Calculated properties

* LiAl₄Sb₄I (space group Pmn2₁): r²SCAN+rVV10 net magnetization 0.0 μB per atom
* Ba2MgZn3As4 (space group P42/mcm): the study of doping limits (r²SCAN+rVV10, against HSE06's band edges) p-type pinning level E_pin − E_VBM -0.95 eV, n-type doping limit (E_CBM − EF) -0.28 eV
* cubic Ca₂Ge: DFT-r2SCAN shear elastic modulus 27 GPa, Young's modulus E 66 GPa
* Rb₂LiPtF₅ (space group P4/mmm): r²SCAN+rVV10 net magnetization 0.0 μB per atom